We ran LAK on r2SCAN geometries on a Zn atom (with a share of the trapped electrons; neighbours O at 2.01 and 2.04 Å; H at 1.77 Å; nearest metal Ga at 2.41 Å; 1.25 Å from the defect) at an O vacancy with one H 2.3 Å away (charge -1; as H on metal; the missing O was bonded to 1 Ga and 3 Zn; the metals nearest to the vacant site are Zn at 1.3 Å, Ga at 1.5 Å, Zn at 2.0 Å, Zn at 2.4 Å and Zn at 3.5 Å) in amorphous Ga-Zn oxide (Ga:Zn = 1:5) (remark: such values missed their lab check; a learned potential made the glass; metals trap two of the electrons, and in HSE06 such forms are almost never as stable as charge +1) and found that its ⁶⁷Zn quadrupole coupling C_Q (eQV_zz/h) is -15.4 MHz and its EFG asymmetry parameter η is 0.41.
We ran r²SCAN on a Zn atom (bonded to 4 O; 3.58 Å from the defect) at interstitial H (charge -1; as H on metal; nearest metals Zn at 1.6 Å, Zn at 1.8 Å, Ga at 2.8 Å, Zn at 2.9 Å and Zn at 2.9 Å) in amorphous ternary oxide containing gallium and zinc in a mole ratio of 1 to 1 (remark: such values missed their lab check; a learned potential made the glass; usually not the lowest form at this charge) and found that its ⁶⁷Zn quadrupole coupling C_Q (eQV_zz/h) is -27.0 MHz and its EFG asymmetry parameter η is 0.37.